Mg$_{6}$O$_{8}$Pd (No. 225); HSE; calculated band gap 4.1 eV
AlHfMg$_{3}$N$_{8}$Ti$_{3}$ (No. 166); GGA-PBEsol; density 5.69 g/cm³; energy above competing phases 55 meV/atom; states at Fermi level 0.16 per eV per atom
SrTi(BO3)2 (R-3); an optimally tuned hybrid (PBE-based); tuned share of exact exchange at short range 30.0 %; spread of the Wannier function that it's tuned on 0.97 Å²
Bi2Sb2TeSe5S2 (Cm); r²SCAN+rVV10; density 6.20 g/cm³; energy above competing phases 33 meV/atom; cohesive energy 3.02 eV/atom
HfO$_{4}$Sr$_{2}$ (No. 61), temperature: 300; Boltzmann equation in r²SCAN; mean lattice thermal conductivity in r2SCAN at 300 K 1.9 W/(m K); lattice thermal conductivity in its worst direction at 300 K by the Boltzmann equation in r2SCAN 1.61 W/(m K); ratio of the best direction's lattice thermal conductivity to the worst's at 300 K by the Boltzmann equation in r2SCAN 1.27; mean width of the phonons, as a share of their frequency, in r2SCAN at 300 K 6.8 %; share of the lattice thermal conductivity that is tunnelling between modes at 300 K by the Boltzmann equation in r2SCAN 32.55 %
CdIn (No. 63); r²SCAN; net magnetic moment 0.0 μB/atom
MgTi2O5 (Cmc21); r²SCAN, of the electrons alone, at long wavelengths; birefringence 0.124; refractive index 2.212; vs lab value: MgTi2O5 (Cmcm): refractive index 2.23 (at 589 nm, greatest principal value)
F$_{6}$FeLiRb$_{2}$ (No. 225); r²SCAN; bulk modulus 50 GPa
HRe$_{3}$ (No. 167); r²SCAN; formation energy 0.0 eV/atom
PtS$_{2}$Zn (No. 131), temperature: 300; Boltzmann equation in PET-MAD, on a structure that the potential relaxed and DFT didn't; share of the lattice thermal conductivity that is tunnelling between modes at 300 K by the Boltzmann equation in a learned potential 0.45 %; share of the heat-carrying phonons' scattering that is by four-phonon collisions at 300 K by the Boltzmann equation in a learned potential 14.9 %; free path beyond which half of the heat is carried at 300 K by the Boltzmann equation in a learned potential 135.5 nm; lattice thermal conductivity along a at 300 K by the Boltzmann equation in a learned potential 37.36 W/(m K); lattice thermal conductivity along b at 300 K by the Boltzmann equation in a learned potential 37.36 W/(m K); lattice thermal conductivity along c at 300 K by the Boltzmann equation in a learned potential 16.47 W/(m K)
C$_{2}$NbZr (No. 123), spin-orbit: if heavy; isotropic Eliashberg theory in r²SCAN; superconducting temperature by isotropic Eliashberg theory 9.6 K
BGd$_{6}$Si$_{3}$ (No. 38), (011)-oriented surface; r²SCAN; surface energy 1.0 J/m2
CaLaAg2O4 (P4/mmm), (211) surface; r²SCAN (remark: perhaps lowered by a distortion); surface energy 0.5 J/m2
GaTeBr (Pnma); HSE06+D3; volume 31 Å³/atom
GaSn$_{9}$ (No. 82); phonons alone in r²SCAN, at 300 K; mean free path of electrons at 300 K in r2SCAN 12.4 nm
MgSb$_{2}$Te$_{4}$ (No. 166); AMSET without the carriers' screening of phonons (r²SCAN's bands fitted to HSE06's, with spin-orbit coupling); share of polar phonons in the pure crystal's scattering of electrons at 300 K 97 %; ratio of the best axis's peak power factor with electrons at 300 K by AMSET to the worst axis's at that doping 1.8; peak power factor with electrons at 300 K by AMSET along the best axis 60.8 μW/(cm K²); conductivity with 10¹⁹ electrons per cm³ at 300 K by AMSET 419 S/cm; mobility with 10¹⁹ electrons per cm³ at 300 K by AMSET 262 cm²/(V s)
Br$_{12}$Ge$_{4}$H$_{12}$N$_{3}$Rb (No. 1); r²SCAN+rVV10; density 3.45 g/cm³; energy above competing phases -5 meV/atom; cohesive energy 3.09 eV/atom
Ir$_{3}$Sm$_{5}$ (No. 130); r²SCAN; density 11.12 g/cm³; energy above competing phases -31 meV/atom; states at Fermi level 0.66 per eV per atom
C$_{5}$S$_{7}$Sc$_{12}$ (No. 12); r²SCAN; calculated band gap 0.0 eV
GeMgSe$_{2}$ (No. 166); r²SCAN; net magnetic moment 0.0 μB/atom
NO$_{6}$Ta$_{3}$ (No. 8), gap: HSE06, wavelength: 193, period: 100, width: 30, height: 150; an index that was given by hand (remark: with an index that was given by hand); wire grid's extinction ratio at 193 nm 62.9 dB; wire grid's transmittance at 193 nm 28 %; film's refractive index n at 193 nm 2.21; film's extinction coefficient k at 193 nm 1.18
MnPd$_{2}$Sb$_{2}$Sc (No. 115); r²SCAN; net magnetic moment 0.7 μB/atom
Ag$_{2}$AlO$_{2}$ (No. 166); r²SCAN; width of the clear window above the lowest plasmon 0.26 eV; width of the hyperbolic range of photon energy 1.21 eV; chroma C* 8; lightness L* 50; redness a* -5; yellowness b* -6
CdSiO$_{3}$ (cadmium metasilicate) (No. 15); r²SCAN; formation energy -2.3 eV/atom; vs lab value: CdSiO3 (phase not stated): formation enthalpy -284.5 kcal/mol (298 K)